Simulation summary

Q: What does DFT-HSE06 give for O3 Sr1 Tc1(100) (C2/m, #12) (film 12.2 angstroms in thickness)?
A: The electron affinity is 2.6 eV.

Task: estimate the DFT-PBEsol result for F6 Pb2 Sr1(001) (Immm, #71) (film 12.4 angstroms in thickness).
Answer: electron affinity 2.1 eV

Q: What does DFT-r2SCAN give for the (001) surface of Y2HfO5 (Cmcm) (10.8 Å film)?
A: The electron affinity is 1.0 eV.

Q: What does r2SCAN+rVV10 give for O4 Ta1 Y1(100) (Pmn2_1, #31) (film 8.9 angstroms in thickness)?
A: The electron affinity is 2.0 eV.

Task: estimate the DFT (LDA) result for In6 P1 Sb5(100) (C2, #5) (film 6.8 angstroms in thickness).
Answer: electron affinity 4.5 eV

Q: What does DFT-r2SCAN give for Mo1 O6 Sc2(001) (P4_2/mnm, #136) (film 4.6 angstroms in thickness)?
A: The electron affinity is 2.4 eV.

Task: estimate the DFT-HSE06 result for the (010) surface of SnSeTe (Pnma) (8.1 Å film).
Answer: electron affinity 4.3 eV

Q: What does PBEsol+SOC give for Ba2 O6 Pr1 Sb1(10-10) (R-3, #148) (film 3.5 angstroms in thickness)?
A: The electron affinity is 3.2 eV.

Q: What does DFT-r2SCAN give for Ge4 Ni1 Pt5(010) (Amm2, #38) (film 3.5 angstroms in thickness)?
A: The electron affinity is 4.9 eV.

Q: What does DFT-HSE06 give for Cd1 O3 Sr2(10-10) (P-3m1, #164) (film 9.2 angstroms in thickness)?
A: The electron affinity is 2.1 eV.

Task: estimate the HISS result for the (100) surface of SrSnS2 (Pmn21) (4.1 Å film).
Answer: electron affinity 2.2 eV

Task: estimate the DFT-r2SCAN result for a neutral vacancy on the O sublattice (V_O) (next to 3 Pt) in a sheet of O6 Pt2 Sn1 (27 atoms per supercell) (remark: doubtful).
Answer: electron affinity 6.0 eV

Task: estimate the DFT-r2SCAN result for F6 Fe1 Fr3(110) (Fm-3m, #225) (film 6.8 angstroms in thickness).
Answer: electron affinity 2.5 eV

Q: What does DFT-HSE06 give for Ba2 Ca1 S3(100) (Immm, #71) (film 8.6 angstroms in thickness)?
A: The electron affinity is 1.5 eV.

Q: What does DFT-r2SCAN give for Cu1 Mn1 Se3 Sr1(110) (Cmcm, #63) (film 3.7 angstroms in thickness)?
A: The electron affinity is 4.6 eV.

Task: estimate the DFT (LDA) result for Ca1 Cs2 F4(001) (I4/mmm, #139) (film 7.4 angstroms in thickness).
Answer: electron affinity 0.8 eV